MgGa<sub>2</sub>Te<sub>2</sub>S<sub>2</sub> (No. 166) was studied in r2SCAN+rVV10, where its formation energy equals -0.87 eV/atom.
Within DFT-r2SCAN, NaGeN (No. 186) is found to have a volume of 14.1 Å³/atom.
antiperovskite Cr<sub>3</sub>GaN was studied in DFT-PBEsol, where its shear modulus equals 127 GPa and its Young's modulus equals 328 GPa.
Within r2SCAN, harmonic, Cd2Ge2Sb3N (C2) is found to have a lowest optical phonon at Γ (negative if imaginary) by r2SCAN of 34 cm⁻¹, a highest phonon at Γ without the LO shift by r2SCAN of 589 cm⁻¹, a lowest phonon among the waves that double the cell (negative if imaginary) by r2SCAN of 21 cm⁻¹, a most imaginary phonon (negative, or 0 if there is none) by r2SCAN of 0 cm⁻¹, a top of the phonon spectrum by r2SCAN of 609 cm⁻¹ and a mean phonon frequency by r2SCAN of 171 cm⁻¹.